Computed values

| Crystal | Symmetry | System | Theory | Remark | Result |
|---|---|---|---|---|---|
| Pb2SiGeN4 | P3m1 | +2% biaxial strain in the (0001) plane, other dimensions held | r2SCAN+rVV10 | - | energy relative to the unstrained cell 12.29 meV/atom; mean in-plane stress, positive in tension 5.920 GPa |
| In3Ga2PAs4 | Imm2 | shear strain of +6.75% between the [001] and [010] directions | LDA | - | energy relative to the unstrained cell 15.39 meV/atom; shear stress 2.904 GPa |
| InBSb2 | P3m1 | (11-20) in-plane biaxial strain of +0.8% | MACE-MPA-0 (machine-learned potential) | - | energy relative to the unstrained cell 0.881 meV/atom; mean in-plane stress, positive in tension 0.668 GPa |
| indium aluminum oxide (InAlO3) | P63/mmc | ε_biax = +1.5% in the (0001) plane, all other strains zero | PET-OMAD-S (machine-learned potential) | - | energy relative to the unstrained cell 6.581 meV/atom; mean in-plane stress, positive in tension 6.185 GPa |
| zirconium tantalum cobalt silicide (Zr2TaCo2Si3) | Cmc21 | (001) in-plane biaxial strain of -1.6% | PET-OMat-S (machine-learned potential) | - | energy relative to the unstrained cell 8.596 meV/atom; mean in-plane stress, positive in tension -5.797 GPa |
| zinc metastannate (ZnSnO3) | C2/m | shear strain of +2.25% between the [100] and [010] directions | MACE-MPA-0 (machine-learned potential) | - | energy relative to the unstrained cell 1.306 meV/atom; shear stress 1.457 GPa |
| WMoSSe3 | Cm | shear strain of +5.4% between the [010] and [100] directions | GFN1-xTB (tight binding) | - | energy relative to the unstrained cell 3.163 meV/atom; shear stress 1.027 GPa |
| intermetallic Ag4PdNiSn2 | Pm | (001) in-plane biaxial strain of +2% | MACE-MPA-0 (machine-learned potential) | - | energy relative to the unstrained cell 4.570 meV/atom; mean in-plane stress, positive in tension 2.081 GPa |
| intermetallic SrAg2 | Imma | (001) in-plane biaxial strain of +1% | PBE | doubtful | energy relative to the unstrained cell 0.864 meV/atom |
| beta-quartz silica | - | ε_biax = +2.4% in the (0001) plane, all other strains zero | non-SCC DFTB (tight binding) | - | energy relative to the unstrained cell 13.93 meV/atom; mean in-plane stress, positive in tension 6.912 GPa |
| hafnium zirconium titanium oxide (HfZrTi2O8) | C2/m | (100) in-plane biaxial strain of -1% | SevenNet-0+D3(BJ) (machine-learned potential) | - | energy relative to the unstrained cell 1.837 meV/atom; mean in-plane stress, positive in tension -2.506 GPa |
| hafnium titanium oxide (HfTi2O6) | C2 | shear strain of +3% between the [010] and [100] directions | PET-OMat-S (machine-learned potential) | - | energy relative to the unstrained cell 1.012 meV/atom; shear stress 0.499 GPa |
| spinel silicon nitride | - | shear strain of +1.8% between the [001] and [110] directions | MACE-MPA-0+D3(BJ) (machine-learned potential) | - | energy relative to the unstrained cell 2.956 meV/atom; shear stress 6.292 GPa |
| intermetallic Mn3Cu3ZnAl5 | P4mm | uniaxially strained by -1.6% along [100] | PET-OMat-S (machine-learned potential) | - | energy relative to the unstrained cell 1.637 meV/atom; uniaxial stress, positive in tension -2.533 GPa |
| ordered WS1.5Se0.5 | P3m1 | (0001) in-plane biaxial strain of +1% | PET-OMAD-S+D3(BJ) (machine-learned potential) | - | energy relative to the unstrained cell 3.220 meV/atom; mean in-plane stress, positive in tension 2.969 GPa |
| PdNiGeSi | Pmn21 | (100) in-plane biaxial strain of +1% | PET-OMat-S (machine-learned potential) | - | energy relative to the unstrained cell 0.886 meV/atom; mean in-plane stress, positive in tension 1.000 GPa |